compound; case; method; remark; result
β-Si3N4(0001) with 6.0 NH2 and 6.0 NH per nm²; band of the Si-N stretch of NH2 bonded to Si (2 modes per cell) at the reacting site before the step N-H* + SiMe3Cl → N-SiMe3* + HCl, 1.5 nm² cell; rev-vdW-DF2; such values missed their lab check in r2SCAN+rVV10; harmonic wavenumber (intensity-weighted mean) 810 cm-1
OH-terminated α-cristobalite SiO2(101) with 4.9 single Si-OH groups per nm²; loss peak (mostly the O-H stretch of hydrogen-bonded OH2 bonded to Mg) in the infrared difference spectrum (after less before, reacting groups only, field normal to the surface, 20 cm-1 line width) of the step Mg-O-H* + Hf(NMe2)4 → Mg-O-Hf(NMe2)3* + HNMe2 (earlier: MgCp2 binds at O-H and loses Cp as CpH, then H2O replaces the grafted group's Cp with OH, releasing CpH), in-plane cell area of 1.6 nm²; r²SCAN+rVV10; "such values missed their lab check in r2SCAN+rVV10; other bonds also changed, which the equation doesn't show; the product may have lower forms"; harmonic wavenumber 3255 cm-1
OH-covered monoclinic HfO2(-111) (2.3 terminal OH nm⁻², 2.3 bridging OH nm⁻²); "band of the bend of CH bonded to two C (mixed with the C-C stretch of CH bonded to two C; the 2nd highest in wavenumber of 9 such; one mode per cell) at the reacting site after the step OH* + aniline → NHPh* + H2O, in-plane cell area of 1.3 nm²"; r²SCAN+rVV10; "such values missed their lab check in r2SCAN+rVV10; the product may have lower forms"; harmonic wavenumber 1475 cm-1
H-saturated Si(100)-2×1 (two H per dimer, one on each Si); "band of the C-C stretch of CH bonded to two C and Hf (mixed with the bend of CH bonded to two C and Hf; C-C stretch of CH3 bonded to C; the 3rd highest in wavenumber of 3 such; one mode per cell) at the reacting site after the step Si-H* + Hf(MeCp)2Me(OMe) → Si-Hf(MeCp)2(OMe)* + CH4, in-plane cell area of 1.2 nm²"; DFT (PBEsol); the product may have lower forms; harmonic wavenumber 1244 cm-1